## Y₃Ir₂NiAl₃ (P6̄2m, #189)
r2SCAN results
density of states within about 0.2 eV of the Fermi energy: 0.558 states/eV per atom

## Y₂ZnSn (P2₁/m, #11), (100)-oriented surface, 11.2 Å thick layer
HSE06 results
density of states within about 0.2 eV of the Fermi energy: 0.735 states/eV per atom

## CrRu₃ (P6₃/mmc, #194), (0001)-oriented surface, 8.4 Å thick layer
WC results
density of states within about 0.2 eV of the Fermi energy: 1.083 states/eV per atom

## calcium-intercalated graphite (CaC₆), (101̄0)-oriented surface, 3.7 Å thick layer
PBEsol results
density of states within about 0.2 eV of the Fermi energy: 0.111 states/eV per atom

## Ag₃Al₄ (R3̄m, #166), (0001)-oriented surface, 15.2 Å thick layer
PBEsol results
density of states within about 0.2 eV of the Fermi energy: 0.367 states/eV per atom

## SrPt₂In₃ (Cmcm, #63), (110)-oriented surface, 20.2 Å thick layer
r2SCAN results
remark: doubtful
density of states within about 0.2 eV of the Fermi energy: 0.372 states/eV per atom

## HfTiMoNi (F4̄3m, #216), (110)-oriented surface, 8.8 Å thick layer
PBEsol results
density of states within about 0.2 eV of the Fermi energy: 0.865 states/eV per atom

## CaPdPtGe₂ (P4/nmm, #129), (100)-oriented surface, 8.6 Å thick layer
HSE06 results
density of states within about 0.2 eV of the Fermi energy: 0.424 states/eV per atom